Simulation summary

Crystal  System  Theory  Remark  Result
amorphous form of Ga2O3  O atom (bonded to 3 Ga; 3.39 Å from the defect) at an O vacancy (charge +2; the missing O was bonded to 4 Ga; nearest metals Ga at 2.1 Å, Ga at 2.1 Å, Ga at 2.3 Å, Ga at 2.4 Å and Ga at 3.1 Å)  DFT (r2SCAN)  such values missed their lab check; a learned potential made the glass  NQCC C_Q for ¹⁷O 4.87 MHz; quadrupolar asymmetry 0.52
amorphous In-Zn mixed oxide with a molar In-to-Zn ratio of 5:1  O atom (bonded to 3 In and 1 Zn at 2.04 to 2.39 Å), non-defective cell, melt-quench realization 3  DFT (r2SCAN)  such values missed their lab check; a learned potential made the glass  NQCC C_Q for ¹⁷O 3.77 MHz; quadrupolar asymmetry 0.23
amorphous In-Ga mixed oxide with a molar In-to-Ga ratio of 1:5  O atom (bonded to 3 Ga; 3.29 Å from the defect) at an O vacancy holding two H (charge +2; as one H on metal and a hydroxyl; the missing O was bonded to 3 Ga; nearest metals Ga at 1.9 Å, Ga at 1.9 Å, Ga at 3.1 Å, Ga at 3.8 Å and Ga at 3.9 Å)  HSE06 on r²SCAN geometries  such values missed their lab check; a learned potential made the glass  NQCC C_Q for ¹⁷O 5.30 MHz
amorphous In-Ga-Zn oxide (In:Ga:Zn = 3:2:1)  O atom (bonded to 2 In and 2 Ga; 2.74 Å from the defect) at an O vacancy holding two H (charge 0; as two H on metals; the missing O was bonded to 1 In, 1 Ga and 1 Zn; nearest metals Ga at 1.8 Å, Zn at 1.9 Å, In at 2.2 Å, Ga at 3.2 Å and Ga at 3.5 Å)  HSE06 on r²SCAN geometries  such values missed their lab check; a learned potential made the glass  NQCC C_Q for ¹⁷O 2.48 MHz